First-principles data

Task: estimate the r²SCAN result for an In atom (bonded to 5 O; 3.84 Å from the defect) at interstitial H (charge -1; as H on metal; nearest metals In at 1.8 Å, In at 1.9 Å, In at 3.0 Å, In at 3.5 Å and Zn at 3.6 Å) in amorphous indium zinc oxide with an atomic In:Zn ratio of 5:1 (remark: such values missed their lab check, which had only other elements; a learned potential made the glass; usually not the lowest form at this charge; the sign means little, as η is near 1).
Answer: quadrupole coupling C_Q of ¹¹⁵In 202 MHz and field-gradient asymmetry η 0.96